| Compound | Symmetry | Case | Method | Result |
|---|---|---|---|---|
| ZnInGaO4 | R3m | arsenic-on-gallium substitution (As_Ga), ordered model, neutral | DFT-PBEsol | As–O distance to the 2 nearest O neighbors 1.99 angstrom; As–O bond-stretching stiffness for each of the 2 O atoms closest to As 4.6 eV/Å²; distance between As and its 3rd closest O neighbor 2.04 angstrom; As–O stretching force constant for the 3rd nearest O atom 3.3 eV/Å²; As–O distance (4th nearest O atom) 2.05 angstrom; As–O stretching force constant for the 4th nearest O atom 0.8 eV/Å² |
| monoclinic ZrO2 | - | arsenic-on-zirconium substitution (As_Zr), charge -1 | DFT-HSE06 | As–O distance (7th nearest O atom) 2.69 angstrom; As–O stretching force constant for the 7th nearest O atom -0.9 eV/Å² |
| ZnO | - | arsenic-on-zinc substitution (As_Zn), charge +1 | DFT-r2SCAN | As–O distance to the 2 nearest O neighbors 1.85 angstrom; As–O bond-stretching stiffness for each of the 2 O atoms closest to As 11.5 eV/Å²; distance between As and its 3rd closest O neighbor 1.86 angstrom; As–O stretching force constant for the 3rd nearest O atom 10.4 eV/Å²; As–O distance (4th nearest O atom) 2.55 angstrom; As–O stretching force constant for the 4th nearest O atom 0.0 eV/Å² |
| alpha-Ga2O3 | R-3c | As on Ga's site, neutral | DFT-r2SCAN | As–O distance to the 3 nearest O neighbors 2.06 angstrom; As–O bond-stretching stiffness for each of the 3 O atoms closest to As 1.4 eV/Å²; distance from As to each of its 4th through 6th closest O neighbors 2.17 angstrom; bond-stretching force constant k between As and its 4th through 6th closest O atoms 0.4 eV/Å² |
| bixbyite In2O3 | - | arsenic-on-indium substitution (As_In), S6-symmetric In site, charge +2 | DFT-HSE06 | As–O distance to the 6 nearest O neighbors 1.88 angstrom; As–O bond-stretching stiffness for each of the 6 O atoms closest to As 4.6 eV/Å² |
| α-Al2O3 | - | arsenic-on-aluminum substitution (As_Al), neutral | DFT-PBEsol | As–O distance to the 3 nearest O neighbors 2.02 angstrom; As–O bond-stretching stiffness for each of the 3 O atoms closest to As 4.1 eV/Å²; distance from As to each of its 4th through 6th closest O neighbors 2.15 angstrom; bond-stretching force constant k between As and its 4th through 6th closest O atoms 1.8 eV/Å² |
| monoclinic HfO2 | P21/c | As on O's site, threefold O site, charge -1, As relaxed off the site | DFT-PBEsol | closest As···O contact distance among O atoms adjacent to As or to its site before relaxation 2.80 angstrom; k_stretch(As–O) for the O closest to As among those adjacent to it or to its initial site 3.6 eV/Å²; 2nd shortest As–O distance, counting neighbors of As and of its unrelaxed position 2.94 angstrom; As–O stretching force constant for the 2nd nearest O atom among the neighbors of As and of its initial site 2.5 eV/Å² |